According to DFT-PBEsol, the (0 1 0) surface plane of Ca₃Sc₂HfAs₆ [C2/m] (17.7 Å thick) has a γ_surf of 0.88 J m-2. According to HSE12s, the (0 1 0) surface plane of Ca₅MnP₄ [Cm] (8.1 Å thick) (remark: not the ground state) has a computed E_gap of 0.47 eV.